Simulation summary

At the r²SCAN with HSE06 band edges level, interstitial C in cubic InAl3P4 (P-43m, no. 215) (an ordered alloy, with the pure elements as reservoirs) (remark: a lower state may be missing; not checked against measurements) shows a formation energy (E_F = E_g/2) of 4.12 eV and a most stable charge state with the Fermi level at midgap of 1 e. At the rev-vdW-DF2 with HSE06 band edges level, interstitial Ar in rutile GeO2 (P4_2/mnm, no. 136) (with the pure elements as reservoirs) (remark: a lower state may be missing; not checked against measurements) shows a formation energy (E_F = E_g/2) of 10.59 eV and a most stable charge state with the Fermi level at midgap of 0.00 e. According to rev-vdW-DF2 with HSE06 band edges, Mo incorporated on the Pb sublattice in rock-salt PbSe (with the pure elements as reservoirs) (remark: not checked against measurements) has a formation energy (E_F = E_g/2) of 1.91 eV and a most stable charge state with the Fermi level at midgap of 1 e. According to HSE06, Cd incorporated on the Sb sublattice in stibnite Sb2S3 (on the 4c site with 6 S neighbours at a mean 2.84 Å, with the pure elements as reservoirs) (remark: not checked against measurements) has a formation energy (E_F = E_g/2) of -0.50 eV, a most stable charge state with the Fermi level at midgap of -1 e, a defect formation energy at the valence band maximum (q = +1) of -0.59 eV and a defect formation energy at the valence band maximum (q = -1) of 0.42 eV. At the HSE06 level, Ag incorporated on the Al sublattice in luzonite-type Ga3AlAs4 (an ordered alloy, with the pure elements as reservoirs) (remark: not checked against measurements) shows a formation energy (E_F = E_g/2) of 2.70 eV, a most stable charge state with the Fermi level at midgap of -2 e, a defect formation energy at the valence band maximum (q = 0) of 3.19 eV, a defect formation energy at the valence band maximum (q = -1) of 3.61 eV and a defect formation energy at the valence band maximum (q = -2) of 4.38 eV. At the rev-vdW-DF2 with HSE06 band edges level, Sr incorporated on the Mo sublattice in 3R-MoS2 (with the pure elements as reservoirs) (remark: not checked against measurements) shows a formation energy (E_F = E_g/2) of 3.76 eV and a most stable charge state with the Fermi level at midgap of -2 e. According to r²SCAN with HSE06 band edges, Ce incorporated on the Ga sublattice in corundum-type Ga2O3 (with the pure elements as reservoirs) (remark: not checked against measurements) has a formation energy (E_F = E_g/2) of -3.11 eV and a most stable charge state with the Fermi level at midgap of 1 e. According to r²SCAN with HSE06 band edges, H incorporated on the P sublattice in tetragonal InAlP2 (P-4m2, no. 115) (with the pure elements as reservoirs) (remark: not checked against measurements) has a formation energy (E_F = E_g/2) of 2.97 eV and a most stable charge state with the Fermi level at midgap of 0.00 e. At the HSE06 level, interstitial Mg in Ge4SeS3 (P-1) (an ordered alloy, with the pure elements as reservoirs) (remark: a lower state may be missing; the guest may have taken a host atom's site; not checked against measurements) shows a formation energy (E_F = E_g/2) of 0.02 eV, a most stable charge state with the Fermi level at midgap of 0.00 e and a defect formation energy at the valence band maximum (q = 0) of 0.02 eV. At the HSE06 level, Sb incorporated on the P sublattice in cubic GaAl3P4 (P-43m, no. 215) (an ordered alloy, with the pure elements as reservoirs) (remark: not checked against measurements) shows a formation energy (E_F = E_g/2) of 1.34 eV, a most stable charge state with the Fermi level at midgap of 0.00 e and a defect formation energy at the valence band maximum (q = 0) of 1.34 eV. According to HSE06, interstitial Ag in Ge4Se3S (P-1) (an ordered alloy, with the pure elements as reservoirs) (remark: a lower state may be missing; not checked against measurements) has a formation energy (E_F = E_g/2) of 1.13 eV, a most stable charge state with the Fermi level at midgap of 1 e, a defect formation energy at the valence band maximum (q = +1) of 0.40 eV and a defect formation energy at the valence band maximum (q = -1) of 2.44 eV. At the r²SCAN with HSE06 band edges level, Sb on Al's site in Ga7AlAs8 (F-43m) (an ordered alloy, with the pure elements as reservoirs) (remark: not checked against measurements) shows a formation energy (E_F = E_g/2) of 2.88 eV and a most stable charge state with the Fermi level at midgap of 1 e. At the HSE06 level, Li incorporated on the Al sublattice in tetragonal GaAlSb2 (P-4m2, no. 115) (an ordered alloy, with the pure elements as reservoirs) (remark: not checked against measurements) shows a formation energy (E_F = E_g/2) of 0.74 eV, a most stable charge state with the Fermi level at midgap of -2 e, a defect formation energy at the valence band maximum (q = -1) of 1.41 eV and a defect formation energy at the valence band maximum (q = -2) of 1.83 eV. According to r²SCAN with HSE06 band edges, Ba incorporated on the Ga sublattice in GaP (with the pure elements as reservoirs) (remark: not converged with the cell's size; not checked against measurements) has a formation energy (E_F = E_g/2) of 2.32 eV and a most stable charge state with the Fermi level at midgap of -1 e. According to HSE06, Si incorporated on the Mg sublattice in tetragonal MgZnSe2 (P-4m2, no. 115) (an ordered alloy, with the pure elements as reservoirs) (remark: not checked against measurements) has a formation energy (E_F = E_g/2) of 2.95 eV, a most stable charge state with the Fermi level at midgap of 2 e, a defect formation energy at the valence band maximum (q = +2) of 0.01 eV and a defect formation energy at the valence band maximum (q = 0) of 4.11 eV. At the rev-vdW-DF2 with HSE06 band edges level, Re incorporated on the Sr sublattice in cubic SrTiO3 (with the pure elements as reservoirs) (remark: not checked against measurements) shows a formation energy (E_F = E_g/2) of 4.31 eV and a most stable charge state with the Fermi level at midgap of 4 e. At the rev-vdW-DF2 with HSE06 band edges level, Cd incorporated on the Al sublattice in tetragonal Al2SbAs (P-4m2, no. 115) (an ordered alloy, with the pure elements as reservoirs) (remark: not checked against measurements) shows a formation energy (E_F = E_g/2) of 1.07 eV and a most stable charge state with the Fermi level at midgap of -1 e. At the HSE06 level, Br on Sb's site in Al8SbAs7 (F-43m) (an ordered alloy, with the pure elements as reservoirs) (remark: not checked against measurements) shows a formation energy (E_F = E_g/2) of 0.33 eV, a most stable charge state with the Fermi level at midgap of 2 e, a defect formation energy at the valence band maximum (q = +2) of -1.33 eV and a defect formation energy at the valence band maximum (q = 0) of 1.40 eV. According to rev-vdW-DF2 with HSE06 band edges, W incorporated on the C sublattice in orthorhombic Si2CN4 (Aea2, no. 41) (with the pure elements as reservoirs) (remark: not converged with the cell's size; not checked against measurements) has a formation energy (E_F = E_g/2) of 2.87 eV and a most stable charge state with the Fermi level at midgap of 0.00 e. At the r²SCAN+rVV10 with HSE06 band edges level, Sn incorporated on the Te sublattice in cubic Mg3CdTe4 (P-43m, no. 215) (an ordered alloy, with the pure elements as reservoirs) (remark: not checked against measurements) shows a formation energy (E_F = E_g/2) of 3.63 eV and a most stable charge state with the Fermi level at midgap of 0.00 e. At the rev-vdW-DF2 with HSE06 band edges level, Be incorporated on the As sublattice in alpha-As2Se3 (on the 4e site with 3 Se neighbours at a mean 2.42 Å, with the pure elements as reservoirs) (remark: not checked against measurements) shows a formation energy (E_F = E_g/2) of -0.32 eV and a most stable charge state with the Fermi level at midgap of -1 e. At the rev-vdW-DF2 with HSE06 band edges level, Be incorporated on the Zr sublattice in HfZrO4 (P-1, no. 2) (an ordered alloy, with the pure elements as reservoirs) (remark: not checked against measurements) shows a formation energy (E_F = E_g/2) of 5.34 eV and a most stable charge state with the Fermi level at midgap of -2 e. According to rev-vdW-DF2 with HSE06 band edges, Au incorporated on the Cd sublattice in greenockite (CdS) (with the pure elements as reservoirs) (remark: not checked against measurements) has a formation energy (E_F = E_g/2) of 2.46 eV and a most stable charge state with the Fermi level at midgap of -1 e. According to HSE06, interstitial Pt in rhombohedral Bi2Se3 (R-3m) (with the pure elements as reservoirs) (remark: a lower state may be missing; a hybrid suits this metal reservoir poorly; not checked against measurements) has a formation energy (E_F = E_g/2) of 0.63 eV, a most stable charge state with the Fermi level at midgap of 2 e, a defect formation energy at the valence band maximum (q = +4) of -0.58 eV, a defect formation energy at the valence band maximum (q = +2) of -0.20 eV and a defect formation energy at the valence band maximum (q = 0) of 0.68 eV. At the r²SCAN+rVV10 with HSE06 band edges level, Rh incorporated on the Cd sublattice in CdTe (with the pure elements as reservoirs) (remark: not checked against measurements) shows a formation energy (E_F = E_g/2) of 2.10 eV and a most stable charge state with the Fermi level at midgap of 0.00 e. At the r²SCAN with HSE06 band edges level, interstitial Ar in sellaite (MgF2) (with the pure elements as reservoirs) (remark: a lower state may be missing; not checked against measurements) shows a formation energy (E_F = E_g/2) of 4.92 eV and a most stable charge state with the Fermi level at midgap of 0.00 e. At the HSE06 level, As incorporated on the P sublattice in cubic Ga3AlP4 (P-43m, no. 215) (an ordered alloy, with the pure elements as reservoirs) (remark: not checked against measurements) shows a formation energy (E_F = E_g/2) of 0.23 eV, a most stable charge state with the Fermi level at midgap of 0.00 e and a defect formation energy at the valence band maximum (q = 0) of 0.23 eV. At the HSE06 level, interstitial Ni in cristobalite-like GeSe2 (I-42d, no. 122) (with the pure elements as reservoirs) (remark: a lower state may be missing; a hybrid suits this metal reservoir poorly; not checked against measurements) shows a formation energy (E_F = E_g/2) of -0.23 eV, a most stable charge state with the Fermi level at midgap of 1 e, a defect formation energy at the valence band maximum (q = +2) of -1.67 eV, a defect formation energy at the valence band maximum (q = +1) of -1.45 eV and a defect formation energy at the valence band maximum (q = -1) of 2.49 eV. According to HSE06, interstitial Au in rhombohedral Bi3SbTe6 (R-3m, no. 166) (an ordered alloy, with the pure elements as reservoirs) (remark: a lower state may be missing; not checked against measurements) has a formation energy (E_F = E_g/2) of 0.69 eV, a most stable charge state with the Fermi level at midgap of 1 e, a defect formation energy at the valence band maximum (q = +1) of 0.33 eV and a defect formation energy at the valence band maximum (q = -1) of 1.71 eV. According to r²SCAN+rVV10 with HSE06 band edges, Co incorporated on the Sb sublattice in monoclinic BiSbTe3 (P2/m, no. 10) (an ordered alloy, with the pure elements as reservoirs) (remark: an unsure finite-size correction; not checked against measurements) has a formation energy (E_F = E_g/2) of 0.84 eV and a most stable charge state with the Fermi level at midgap of -1 e. At the rev-vdW-DF2 with HSE06 band edges level, interstitial Au in Aurivillius-phase SrBi2Ta2O9 (Cmc21) (with the pure elements as reservoirs) (remark: a lower state may be missing; not checked against measurements) shows a formation energy (E_F = E_g/2) of 2.60 eV and a most stable charge state with the Fermi level at midgap of 1 e. According to r²SCAN+rVV10 with HSE06 band edges, Ba incorporated on the Pb sublattice in rock-salt PbS (with the pure elements as reservoirs) (remark: not checked against measurements) has a formation energy (E_F = E_g/2) of -3.42 eV and a most stable charge state with the Fermi level at midgap of 0.00 e.